α-Bi2Se3, Pd interstitial (Pd_{i})
functional: r2SCAN+rVV10 with HSE06 band edges
remark: a lower state may be missing; a further charge may be stable; a charge may not be stable; this method missed its lab check
most positive thermodynamically stable charge state: 2 e

MgZnSe2 [P-4m2], Co interstitial (Co_{i}), chemically ordered alloy
functional: DD-RSH-CAM
remark: a lower state may be missing; a further charge may be stable; this method missed its lab check
most positive thermodynamically stable charge state: 2 e
lowest stable charge state: 0.00 e

Ge4Se3S [P-1], S-site Bi (Bi_{S}), chemically ordered alloy
functional: HSE
remark: a charge may not be stable; a further charge may be stable; not checked against measurements
most positive thermodynamically stable charge state: 1 e

Bi3SbTe6 [R-3m], Cu interstitial (Cu_{i}), chemically ordered alloy
functional: DD-RSH-CAM
remark: a lower state may be missing; this method missed its lab check
most positive thermodynamically stable charge state: 1 e
lowest stable charge state: 0.00 e